Simulation summary

According to GGA-PBEsol, Ba2SrMgSe2S2 (space group Pm) (1 + 1 superlattice) has an E_f of -1.82 eV atom⁻¹.

According to PET-MAD-S 1.6 (machine-learned potential), PtAg₃ (space group Pm3̄m) has an E_f of -0.02 eV atom⁻¹.